First-principles data

r²SCAN, for one domain at 0 K gives KTaP2O6(P2O7) (space group P212121) an absolute value of the piezoelectric charge constant d33 along the c axis of 0.0 pC/N.

r²SCAN gives cubic Hf4C3N (space group Pm-3m) a density ρ of 12.93 g/cc, a cohesive energy of the solid of 7.98 eV per atom and an electronic DOS g(EF) of 0.16 per eV per atom.